compound & space group & case & functional & remark & result \\
\hline
cubic W & Im-3m & $\mathrm{F_{i}}$ defect & PBEsol + defect scattering theory & spin-orbit coupling would change it & residual resistivity in the dilute limit 9.36 μΩ cm per at.% \\
low quartz (SiO$_{2}$) & - & $\mathrm{V_{Si}}$-$\mathrm{V_{O}}$ pair, charge +1, spin 1/2, about C1 symmetry, nucleus: Si with 4 O at 1.58 to 1.89 Å, 2.84 Å from the atom with the most spin & HSE06 hybrid DFT & this charge is never the stable one; the isotropic part lacks core polarization & principal ²⁹Si hyperfine value (smallest in size) 8.52 MHz; principal ²⁹Si hyperfine value (middle in size) 12.1 MHz; principal ²⁹Si hyperfine value (largest in size) 12.5 MHz \\
the reaction C2H2* → CHC* + H* on Mo(110) & - & - & harmonic transition-state theory on rev-vdW-DF2 & this method missed its lab check on barriers & log10 of the forward rate constant in s⁻¹ (200 °C) 3.5; log10 of the forward rate constant in s⁻¹ (300 °C) 5.3; log10 of the forward rate constant in s⁻¹ (400 °C) 6.5; log10 of the backward rate constant in s⁻¹ (300 °C, per site at unit coverages) 4.1; log10 of the reaction probability per collision from the gas (300 °C) 0.0 \\
the gas-phase dissociative ionization e⁻ + OsBr4 → OsBr3⁺ + Br + 2 e⁻ & - & - & CCSD(T)//ωB97X-D3(BJ) & not checked against measurements; a ground state's spin is unsure & thermochemical threshold energy at 0 K 10.93 eV \\
InAl$_7$N$_8$ & Cm & In-site Er, ordered phase of the alloy & DD-RSH-CAM & - & zero phonon line (electron capture at charge +1) 4.42 eV; relaxation energy (electron capture at charge +1) 0.81 eV; mean phonon energy (electron capture at charge +1) 70 meV; lower bound on the Huang Rhys factor (electron capture at charge +1) 11.6; classical barrier to nonradiative capture (electron capture at charge +1) 4.04 eV; emission peak if radiative (electron capture at charge +1) 3.61 eV \\
elementary step CH$_{3}$C(CH$_{2}$)OH* + * → CH$_{3}$C(CH)OH* + H* on Ni(111) & - & - & harmonic transition-state theory on r2SCAN+rVV10//rev-vdW-DF2 & the same calculation in rev-vdW-DF2 missed its lab check on barriers & log10 of the forward rate constant in s⁻¹ (200 °C) 9.5; log10 of the forward rate constant in s⁻¹ (300 °C) 10.1; log10 of the forward rate constant in s⁻¹ (400 °C) 10.5; log10 of the backward rate constant in s⁻¹ (300 °C, per site at unit coverages) 7.7; log10 of the reaction probability per collision from the gas (300 °C) 0.0 \\
F-atom loss on electron ionization of gaseous BF(OH)$_{2}$ (products: B(OH)$_{2}$⁺ + F + 2 e⁻) & - & - & PBE0-D3(BJ)//ωB97X-D3(BJ) & not checked against measurements & thermochemical threshold energy at 0 K 13.89 eV \\
O loss from adsorbed HCO to give CH* and O* on β-Mo$_{2}$N(001) with Mo/N termination & - & - & harmonic transition-state theory on RPBE//rev-vdW-DF2 & - & log10 of the forward rate constant in s⁻¹ (200 °C) 2.5; log10 of the forward rate constant in s⁻¹ (300 °C) 4.4; log10 of the forward rate constant in s⁻¹ (400 °C) 5.8; log10 of the backward rate constant in s⁻¹ (300 °C, per site at unit coverages) -4.6 \\